First-principles data

At the PBEsol on HSE06 geometries level, an N vacancy (charge +1; 4.0 Å into the Al0.25Ga0.75N from the interface at the Ga face (0001) of Al0.25Ga0.75N; nearest its centre are Ga at 1.9 Å, Al at 2.0 Å and Ga at 2.0 Å) in a stack of Al2O3 on Al0.25Ga0.75N(0001) (remark: atoms' shifts narrowly missed their lab check; one small model of the interface; the glass has partly ordered) shows a change in initial-state Ga 2p binding energy caused by the defect at one atom 3.2 Å from its centre of 0.40 eV, a defect-induced initial-state N 1s binding-energy shift averaged over 3 atoms 3.2 Å from the defect center (lower-valued of 2 site types at that distance) of 0.43 eV, an average initial-state N 1s BE shift due to the defect for the 2 atoms in the higher-valued of 2 groups 3.2 Å from its center of 0.52 eV and a change in initial-state N 1s binding energy caused by the defect at one atom 3.3 Å from its centre of 0.45 eV.
According to PBEsol on HSE06 geometries, a Ga dangling bond (backed by two As and one O) with added F (charge 0; at the interface; nearest its centre are F at 0.9 Å, Ga at 0.9 Å and O at 2.4 Å) in a stack of Al2O3/In0.5Ga0.5As(001) with the substrate ending in a cation plane (remark: atoms' shifts narrowly missed their lab check; one small model of the interface; the alloy is an ordered stand-in) has a change in initial-state Ga 2p binding energy caused by the defect at one atom 0.9 Å from its centre of 0.14 eV, a change in initial-state O 1s binding energy caused by the defect at one atom 2.4 Å from its centre of 0.10 eV, a change in initial-state O 1s binding energy caused by the defect at one atom 2.6 Å from its centre of -0.23 eV, a change in initial-state Al 2p binding energy caused by the defect at one atom 2.7 Å from its centre of -0.03 eV, an initial-state As 3d core-electron binding energy shift (ΔCEBE) induced by the defect on one atom lying 2.8 Å from its centre, the lower in value of 2 classes at that radius of 0.07 eV and a defect-induced chemical shift of the arsenic 3d binding energy (initial state, one atom, higher-valued of 2 environments at 2.8 Å from the defect centre) of 0.17 eV.
At the PBEsol on HSE06 geometries level, an N vacancy (charge +1; 6.2 Å into the GaN from the interface at the N face (000-1) of GaN; nearest its centre are Ga at 1.9 Å, Ga at 2.0 Å and Ga at 2.0 Å) in a stack of pseudomorphic Al0.25Ga0.75N layer on a GaN(0001) substrate (remark: atoms' shifts narrowly missed their lab check; one small model of the interface; the alloy is an ordered stand-in) shows a change in initial-state Ga 2p binding energy caused by the defect at one atom 1.9 Å from its centre of 0.90 eV, a defect-induced initial-state Ga 2p binding-energy shift averaged over 2 atoms 2.0 Å from the defect center (lower-valued of 2 site types at that distance) of 0.91 eV, a defect-induced chemical shift of the gallium 2p binding energy (initial state, one atom, higher-valued of 2 environments at 2.0 Å from the defect centre) of 0.98 eV, a defect-induced initial-state N 1s binding-energy shift averaged over 9 atoms 3.2 Å from the defect center (lower-valued of 2 site types at that distance) of 0.45 eV, an average initial-state N 1s BE shift due to the defect for the 3 atoms in the higher-valued of 2 groups 3.2 Å from its center of 0.51 eV and a change in initial-state Ga 2p binding energy caused by the defect at one atom 3.2 Å from its centre of 0.32 eV.
At the PBEsol on HSE06 geometries level, an O vacancy with added F (charge +1; 6.4 Å into the amorphous InGaZnO4 from the interface; nearest its centre are F at 0.0 Å, Ga at 1.9 Å and In at 2.2 Å) in a stack of bilayer of a-SiO2 on top of a-InGaZnO4 (remark: atoms' shifts narrowly missed their lab check; one small model of the interface) shows a change in initial-state Ga 2p binding energy caused by the defect at one atom 1.9 Å from its centre of 0.70 eV, a change in initial-state In 3d binding energy caused by the defect at one atom 2.2 Å from its centre of 0.51 eV, a change in initial-state Zn 2p binding energy caused by the defect at one atom 2.6 Å from its centre of 0.58 eV, an initial-state O 1s core-electron binding energy shift (ΔCEBE) induced by the defect on one atom lying 2.8 Å from its centre, the lower in value of 2 classes at that radius of 0.39 eV, a defect-induced chemical shift of the oxygen 1s binding energy (initial state, one atom, higher-valued of 2 environments at 2.8 Å from the defect centre) of 0.64 eV and a defect-induced O 1s core-level binding energy shift (initial-state approximation, single atom at 2.9 Å from the defect centre, 3rd highest in value of 3 groups there) of 0.17 eV.